We ran one-shot HSE06 on r2SCAN+rVV10 orbitals and geometries on a free-standing (011) film of 12 cation layers cut from non-polar orthorhombic (Pbcn) Hf0.5Zr0.5O2 (indexed on a 4.9 × 5.7 × 5.2 Å cell, Hf and Zr in alternate planes, bare) (remark: this method missed its lab check; the k-mesh can miss a band edge) and found that its IP (bulk VBM, higher-vacuum-level side) is 8.80 eV and its ionisation potential from the bulk valence band maximum at the lower-vacuum-level face is 8.41 eV.